Simulation summary

## Cr$_2$PaMoO$_8$ (C2)
r2SCAN+U results
m$_e$*: 1.70 mₑ

## Nb2Au (P4/nmm)
r2SCAN results
V/N: 18 Å^3/atom

## Nb$_4$AuSiC$_2$ (P$\bar{6}$m2)
r2SCAN results
occupation n_2p per C atom: 3.2
barycentre of the filled part of the C 2p band referenced to the Fermi energy: -4.64 eV

## Rb3CeY2Te6 (C2/m)
r2SCAN+rVV10 results
occupation n_4p per Rb atom: 6.0
occupied Rb 4p band centre relative to the VBM: -11.71 eV
occupation n_5d per Ce atom: 1.8
occupation n_4f per Ce atom: 1.2
occupied Ce 4f band centre relative to the VBM: -0.16 eV
occupation n_4d per Y atom: 1.8

## Rb$_2$Bi$_2$NpS$_6$ (C2/m)
r2SCAN+rVV10 results
ΔH$_f$: -1.2 eV per atom

## NiPd$_4$Ag$_2$ (Cmmm)
r2SCAN results
absorption cross section per particle volume (C$_{abs}$/V) for a small sphere immersed in water, 400 to 700 nm: 19 μm²/μm³
absorption cross section per particle volume (C$_{abs}$/V) for a small sphere immersed in water, 700 to 1350 nm: 3.9 μm²/μm³

## Mg2CrTaN4 (P2/m)
r2SCAN shifted to the HSE06 gap results
refractive index at 589 nm normal to the ab plane: 2.87
refractive index n$_a$ at 589 nm: 3.42
b-axis refractive index at 589 nm: 3.45

## Ag2SiF8 (C2/m)
r2SCAN results
B/G: 3.60
longitudinal elastic wave velocity (v$_l$): 3.86 km/s
v$_t$: 1.74 km/s
v$_m$: 1.96 km/s
Debye characteristic temperature: 250 K
minimum lattice thermal conductivity: 0.75 W/m·K